Simulation summary

PET-MAD-S 1.6 (machine-learned potential) gives Sb substituting for Pb (SbPb) (next to 1 Se and 5 Te) in tetragonal Pb₃SnSeTe₃ in P4/mmm (1 out of 12) a substitution energy of 1.31 eV. GGA-PBE gives cubic CoTc₃ in Pm3̄m a formation energy per atom of 0.02 eV per atom.